C, 2D form, two layers, parallel, C over a hollow by rev-vdW-DF2 (remark: doubtful) => work function 4.45 eV
BSb, sheet, two layers, parallel, Sb over Sb by LDA (remark: doubtful) => work function 4.54 eV
Cr2S2Se, sheet, two layers, parallel, S over a deeper S by LDA => work function 5.22 eV
TiTe2, sheet, two layers, turned 180°, Te over a deeper Te by rSCAN => work function 4.93 eV
CoTe₂, 2D form, two layers, turned 180°, Te over Te by LDA => work function 4.98 eV
NbOS, 2D form, two layers, parallel, O over a hollow by optB86b-vdW (remark: doubtful) => work function 6.14 eV
Ge₂P₂Te, 2D form, two layers, turned 180°, P over a deeper P by PBE+D3 => work function 5.00 eV
VS2, sheet by LDA (remark: doubtful) => work function 6.24 eV